DFT results

Crystal, Symmetry, Theory, Formation energy from the elements [eV per atom], observed
Hf8Ni9Sn8, P-4m2, DFT-r2SCAN, -0.64, -
Ti2Sb, I4/mmm, DFT-r2SCAN, -0.55, -
A-type dieuropium trioxide, P-3m1, DFT-r2SCAN, -3.11, Eu2O3 (Ia-3): formation enthalpy -1651.4 kJ/mol (298 K)
Pt6Pb2P, I4/mmm, DFT-r2SCAN, -0.29, -
Li3TaMoN4, R3m, DFT-r2SCAN, -0.91, -
CsCuAu2S2, C2/m, r2SCAN+rVV10, -0.55, -
magnesium diiodide, P-3m1, r2SCAN+rVV10, -0.91, "MgI2 (CdI2 type, P-3m1): formation enthalpy -367 kJ/mol"
BeCN2, Pmc21, DFT-r2SCAN, -0.58, -